DFT results

Formula & Space group & Case & Theory & Remark & Result & experiment \\
\hline
SnSi2Ge3 & I-4m2 & +1.5% biaxial strain in the (001) plane, other dimensions held & GFN1-xTB (tight binding) & - & lowest optical phonon at the zone centre (negative if imaginary) 51.68 cm⁻¹ & - \\
O6 Sn1 Sr2 Ti1 & I4/m, No. 87 & - & DFT-PBEsol & - & static permittivity 30.8 & - \\
Al1 N3 Sc2 & I4/mmm, No. 139 & - & GW (G₀W₀@PBE) & - & theoretical smallest direct gap 1.524 eV & - \\
S2 Zr1 & P2$_1$/c, No. 14 & -1.2% biaxial strain in the (001) plane & DFT-PBEsol & - & theoretical band gap 0.40 eV & unstrained S2 Zr1 (phase not stated): band gap 1.7 eV (bulk) \\
wurtzite BeO & - & +3% uniaxial strain along [0001], other dimensions held & Tersoff (force field) & - & energy relative to the unstrained cell 9.992 meV/atom; uniaxial stress, positive in tension 14.09 GPa & - \\
ordered Mo$_{0.75}$W$_{0.25}$S$_2$ & Imm2, No. 44 & +1% biaxial strain in the (010) plane & DFT (LDA) & - & volume 17.2 Å³ per atom & - \\
S2 Se2 Sn5 Te1 & R$\bar{3}$m, No. 166 & - & DFT-PBEsol & - & density 6.002 g/cm³; mean distance to the nearest neighbour 2.943 Å; lattice constant a 4.201 Å; lattice constant c 51.21 Å; mean distance from the Sn site to its 6 nearest neighbours 2.968 Å & - \\
Cr2 Fe1 K1 O8 & C2/m, No. 12 & -2% biaxial strain in the (001) plane & SevenNet-l3i5 (machine-learned potential) & - & energy relative to the unstrained cell 2.927 meV/atom; mean in-plane stress, positive in tension -1.379 GPa & - \\
P2Te2S & - & sheet & DFT-r2SCAN & doubtful: it includes the strain energy of another functional's geometry & energy of formation 0.19 eV per atom & - \\
alpha-V$_2$O$_5$ & Pmmn, No. 59 & at 5 GPa & SevenNet-l3i5 (machine-learned potential) & - & enthalpy relative to the I4/mmm structure -235.5 meV/atom & - \\
ordered InAs$_{0.5}$Sb$_{0.5}$ & P3m1, No. 156 & - & DFT-PBEsol & - & shear modulus (Hill average) 21.97 GPa; Young's modulus (Hill average) 57.18 GPa; elastic constant C11 80.71 GPa; elastic constant C12 33.98 GPa; elastic constant C13 28.24 GPa; elastic constant C33 89.02 GPa & - \\
Ga3 N2 Sb1 & P3m1, No. 156 & - & DFT (LDA) & doubtful & density of states within about 0.2 eV of the Fermi level 0.196 states/eV per atom & - \\